| formula | space group | case | theory | result | observed |
|---|---|---|---|---|---|
| Cd3Zn3Se5Te | Cm, no. 8 | neutral Te on the Se site (site 2 of 5), 36-atom cell, chemical potentials of the pure elements | PET-OMat-S (machine-learned potential) | E_f 0.58 eV | - |
| Ag4CuIn (11-20) surface | P3m1, no. 156 | d_slab = 5.9 Å | DFT-r2SCAN | surface formation energy 0.82 J m⁻² | - |
| BaSi2 | P4_332, no. 212 | Zn replacing Si, 1 of 32 replaced | DFT-HSE06 | theoretical largest spacing between adjacent energy levels near the Fermi level 0.497 eV; theoretical E_gap (HOMO-LUMO) 0.497 eV | undoped BaSi2 (orthorhombic, BaSi2 type, Pnma): band gap = 1.3 eV (300 K, indirect; one of two listed values) |
| La8AgGa2 | C2/m, no. 12 | - | DFT-r2SCAN | E_form -0.30 eV per atom | - |